Sn at the Hf position neighboring Ti at the Hf position in monoclinic hafnium dioxide (spin-1/2 center with charge +1 and roughly C1 symmetry) was studied in DD-PBE0 on HSE06 geometries, where its net spin magnetization summed over all Hf sites equals -0.02 electrons, its net spin magnetization summed over all O sites equals 1.05 electrons, its net spin magnetization summed over all Sn sites equals 0.00 electrons and its net spin magnetization summed over all Ti sites equals -0.04 electrons. The reaction O-AlMe(OiPr)* + NH2 → O-AlMe(OCMe2)* + NH3 (hydrogen abstraction by a radical; following O-H* + AlMe2(OiPr) → O-AlMe(OiPr)* + CH4; the grafted Al is bonded to one O and one OH of the surface) on α-cristobalite SiO$_{2}$(101) surface with 4.9 single silanol groups/nm² (slab area 1.63 nm² per cell) was studied in r2SCAN+rVV10 (remark: the saddle may be that of another motion), where its vibrational zero-point contribution to the energy barrier from the adsorbed state equals -0.04 eV and its ZPE correction to the TS energy (relative to separated reactants) equals 0.08 eV. Within r2SCAN molecular dynamics, the recoil ejection of AlF2 from the surface of reconstructed amorphous Al$_{2}$O$_{3}$ with F (Al at z$_{top}$ − 2.99 Å (z$_{top}$ = highest atom), AlF$_{2}$ kicked as one unit along the outward normal with its shared ligands, bonded to the surface via 4 Al-O and 2 F-Al, A = 1.11 nm², T = 0 K, 22.45 eV recoil, single trajectory) (remark: a learned potential made the glass) is found to have an atomic-sphere magnetic moment of the AlF$_{2}$ group at t = 57.02 fs of 0.00 Bohr magnetons, an atomic-sphere magnetic moment of the AlF$_{2}$ group at t = 69.46 fs of 0.00 Bohr magnetons, an atomic-sphere magnetic moment of the AlF$_{2}$ group at t = 80.54 fs of 0.11 Bohr magnetons, an atomic-sphere magnetic moment of the AlF$_{2}$ group at t = 95.97 fs of 0.25 Bohr magnetons, an atomic-sphere magnetic moment of the AlF$_{2}$ group at t = 110.27 fs of 0.29 Bohr magnetons and an atomic-sphere magnetic moment of the AlF$_{2}$ group at t = 124.94 fs of 0.23 Bohr magnetons. Within r2SCAN+rVV10, initially adsorbate-free 4H-SiC(11$\bar{2}$0) bearing 14.9 adsorbed HF per nm² (1.07 nm^2 surface supercell) (remark: a rebuilt layer, which a real surface needn't reach) is found to have a mean net atomic charge (Bader) of added H with 1 C neighbours of 0.07 e and a d_H-C (avg.), added H bound to 1 C of 1.092 Å. Within r2SCAN ΔSCF on r2SCAN+rVV10 geometries, a C atom (bonded to 3 H and Hf) of intact adsorbed Hf(MeCp)2Me(OMe) on (2×2)-O/Ru(0001) (0.25 ML, hcp hollow) (adsorbed at a surface density of 0.57 × 10¹⁴ per cm²) (remark: its lab check passed, but had no case like this; at best metastable, as a reacted form is lower) is found to have a C 1s binding energy (referenced to the Fermi level, calibrated to one measured line) of 282.57 eV.